Computed values

Q: What does DFT (PBE) give for ordered ZnIn0.5Al1.5O4 [Cm, No. 8] (-4.5% (010) biaxial strain)?
A: The mean electron effective mass is 0.30 electron masses.